First-principles data

r²SCAN run on triclinic Ir1 Pt5 Rh4 (P-1) finished: mean atoms-in-molecules (AIM) charge on Rh = 0.19 e, mean atoms-in-molecules (AIM) charge on Ir = 0.03 e, mean atoms-in-molecules (AIM) charge on Pt = -0.16 e
r²SCAN run on monoclinic Ag2 Mn1 O6 Tl2 (C2/m) finished: mean atoms-in-molecules (AIM) charge on Tl = 1.57 e, mean atoms-in-molecules (AIM) charge on Ag = 0.60 e, mean atoms-in-molecules (AIM) charge on Mn = 1.98 e, mean atoms-in-molecules (AIM) charge on O = -1.06 e
r²SCAN+rVV10 run on trigonal Nb2 S3 Se1 (P3m1) finished: mean atoms-in-molecules (AIM) charge on Nb = 1.68 e, mean atoms-in-molecules (AIM) charge on Se = -0.71 e, mean atoms-in-molecules (AIM) charge on S = -0.88 e
r²SCAN run on tetragonal Al1 Eu2 Pt4 Si3 (P-4m2) finished: mean atoms-in-molecules (AIM) charge on Eu = 1.44 e, mean atoms-in-molecules (AIM) charge on Pt = -1.77 e, mean atoms-in-molecules (AIM) charge on Al = 1.93 e, mean atoms-in-molecules (AIM) charge on Si = 0.75 e
r²SCAN run on rhombohedral Mg1 Sc2 Y1 Zn4 (R-3m) finished: mean atoms-in-molecules (AIM) charge on Y = 1.50 e, mean atoms-in-molecules (AIM) charge on Sc = 1.40 e, mean atoms-in-molecules (AIM) charge on Mg = 1.53 e, mean atoms-in-molecules (AIM) charge on Zn = -1.46 e
r²SCAN+U run on monoclinic F8 Mn1 Zn3 (Cm) finished: mean atoms-in-molecules (AIM) charge on Zn = 1.53 e, mean atoms-in-molecules (AIM) charge on Mn = 1.66 e, mean atoms-in-molecules (AIM) charge on F = -0.78 e
r²SCAN run on orthorhombic Mg4 Pt1 Sr1 (Pmma) finished: mean atoms-in-molecules (AIM) charge on Sr = 1.24 e, mean atoms-in-molecules (AIM) charge on Mg = 0.80 e, mean atoms-in-molecules (AIM) charge on Pt = -4.44 e
r²SCAN+rVV10 run on monoclinic Br11 Hg5 Tl1 (C2/m) finished: mean atoms-in-molecules (AIM) charge on Tl = 0.75 e, mean atoms-in-molecules (AIM) charge on Hg = 0.71 e, mean atoms-in-molecules (AIM) charge on Br = -0.39 e
r²SCAN+rVV10 run on monoclinic Ag1 B1 Se2 (C2/c) finished: mean atoms-in-molecules (AIM) charge on Ag = 0.34 e, mean atoms-in-molecules (AIM) charge on B = 0.83 e, mean atoms-in-molecules (AIM) charge on Se = -0.59 e
r²SCAN run on Ta2NbFe3 (P4/mmm) finished: mean atoms-in-molecules (AIM) charge on Ta = 0.82 e, mean atoms-in-molecules (AIM) charge on Nb = 0.81 e, mean atoms-in-molecules (AIM) charge on Fe = -0.82 e
r²SCAN+rVV10 run on monoclinic Au1 Se6 Ta2 (C2/m) finished: mean atoms-in-molecules (AIM) charge on Au = 0.03 e, mean atoms-in-molecules (AIM) charge on Ta = 1.81 e, mean atoms-in-molecules (AIM) charge on Se = -0.61 e
r²SCAN run on tetragonal As4 La2 Mn1 Rh3 (P-4m2) finished: mean atoms-in-molecules (AIM) charge on La = 1.59 e, mean atoms-in-molecules (AIM) charge on Mn = 0.74 e, mean atoms-in-molecules (AIM) charge on Rh = -0.58 e, mean atoms-in-molecules (AIM) charge on As = -0.54 e